Simulation summary

We ran PBEsol on a 2D form of TiHfS2Se2 and found that its ionization potential is 5.59 eV. When PbGe in No. 166 is calculated with PBE, the volume is 28.7 Å³ per atom. We ran MACE-MPA-0 (machine-learned potential) on NiPd2Co in No. 8 and found that its volume is 13.4 Å³ per atom. When CdBe3O4 in No. 121 is calculated with PBE, the bulk modulus is 167 GPa. When GaAlPSb in Pmm2 is calculated with revPBE, the hole mass (harmonic mean over directions) is 0.173 m_e. When ordered Si0.5Ge0.5 in No. 8 (+1.5% shear, axes [001] and [010]) is calculated with PBEsol, the energy relative to the unstrained cell is 0.649 meV/atom and the shear stress is 0.636 GPa. We ran PBE on InGaAlP3 in Imm2 (+1.5% biaxial strain in the (001) plane) and found that its mean electron mass is 0.13 electron masses. We ran PBEsol on AgIn in P-6m2 (+4.5% biaxial strain in the (0001) plane) and found that its theoretical band gap is 0.00 eV.